First-principles data

Mn8MoTa3 in P3m1 | r2SCAN meta-GGA | average Bader charge of Ta 0.65 e | average Bader charge of Mo -0.08 e | average Bader charge of Mn -0.23 e
Cu2Au7Al2 in Immm | r2SCAN meta-GGA | average Bader charge of Cu 0.08 e | average Bader charge of Au -0.55 e | average Bader charge of Al 1.84 e
Cs3Sn2(SO4)2Cl3 in C2/m | r2SCAN meta-GGA | average Bader charge of Cs 0.91 e | average Bader charge of Sn 1.40 e | average Bader charge of S 4.05 e | average Bader charge of Cl -0.73 e | average Bader charge of O -1.43 e
CuPdBaP2 in I-4m2 | r2SCAN meta-GGA | average Bader charge of Ba 1.26 e | average Bader charge of Pd -0.24 e | average Bader charge of Cu 0.27 e | average Bader charge of P -0.64 e
Ta6Nb3Te2S3 in P21/m | r2SCAN meta-GGA | average Bader charge of Ta 0.41 e | average Bader charge of Nb 0.96 e | average Bader charge of Te -0.69 e | average Bader charge of S -1.32 e
AlGeTe in R-3m | r2SCAN+rVV10 | average Bader charge of Al 1.90 e | average Bader charge of Ge -0.55 e | average Bader charge of Te -1.35 e
GaCaLiN2 in P2_1/c | r2SCAN meta-GGA | average Bader charge of Li 0.86 e | average Bader charge of Ca 1.45 e | average Bader charge of Ga 1.43 e | average Bader charge of N -1.87 e
Ba8Sb5I in I-4 | r2SCAN+rVV10 | average Bader charge of Ba 1.27 e | average Bader charge of Sb -1.86 e | average Bader charge of I -0.87 e
La2ZnCoO6 in R-3 | r2SCAN+U | average Bader charge of La 2.16 e | average Bader charge of Zn 1.41 e | average Bader charge of Co 1.66 e | average Bader charge of O -1.23 e
B6H10 (hexaborane) in Cmc2_1 | r2SCAN+rVV10 | average Bader charge of B 1.03 e | average Bader charge of H -0.62 e
Ni3Mg2Si in P6_3/mmc | r2SCAN meta-GGA | average Bader charge of Mg 1.59 e | average Bader charge of Ni -0.97 e | average Bader charge of Si -0.27 e
YPd3Cu8 in P3m1 | r2SCAN meta-GGA | average Bader charge of Y 1.71 e | average Bader charge of Pd -0.36 e | average Bader charge of Cu -0.08 e
AgSrP in P6_3/mmc | r2SCAN meta-GGA | average Bader charge of Sr 1.45 e | average Bader charge of Ag -0.21 e | average Bader charge of P -1.25 e
ZnPdLa in Pnma | r2SCAN meta-GGA | average Bader charge of La 1.40 e | average Bader charge of Pd -1.21 e | average Bader charge of Zn -0.19 e
VSnO4 in Cmmm | r2SCAN+U | average Bader charge of Sn 2.61 e | average Bader charge of V 2.27 e | average Bader charge of O -1.22 e
AlFeMnSi in Pmmm | r2SCAN meta-GGA | average Bader charge of Mn 0.01 e | average Bader charge of Fe -0.48 e | average Bader charge of Al 1.79 e | average Bader charge of Si -1.33 e